Simulation summary

formula & space group & theory & remark & energy of mixing from CrSnO4 and TiSnO4 in the Cmmm structure [meV/atom] \\
\hline
TiCrSn2O8 (titanium chromium tin oxide) & Immm, #71 & HSE06 & doubtful: the cell and its end members may not have kept one structure & 7.993 \\